Calculated properties

| Compound | Symmetry | Theory | Result |
|---|---|---|---|
| Mg3MnO4 | I4/mmm | r2SCAN+U | mass per unit volume 4.06 g/cm^3; decomposition energy (negative if stable) 24 meV atom⁻¹ |
| Ga₂O₇Si₂ | C2/c | DFT-HSE06 | electronic dielectric constant 2.89; lowest zone-center optical phonon frequency 125 1/cm; highest zone-centre phonon wavenumber with the longitudinal-optical (LO) correction 1167 1/cm |
| Bi₄CaTi₃ | Fmmm | DFT-r2SCAN | width of the photon-energy range with indefinite permittivity 0.03 eV; CIELAB chroma 5; CIELAB L* 76; a* 4; colour coordinate b* 4; smallest principal plasma frequency ħω_p 0.58 eV |
| scheelite-type Mo₂NaO₈Y | I-4 | r2SCAN+rVV10 | bulk elastic modulus 90 GPa |